Simulation summary

[rev-vdW-DF2] α-cristobalite SiO2(101) with 4.9 single silanols per nm², band of the symmetric C-H stretch of CH3 bonded to C (6 modes per cell) at the reacting site after the step O-H* + Hf(OiPr)4 → O-Hf(OiPr)3* + iPrOH, 1.6 nm² cell (remark: such values missed their lab check in r2SCAN+rVV10; the product may have lower forms): harmonic freq. (intensity-weighted avg.) = 2935 cm-1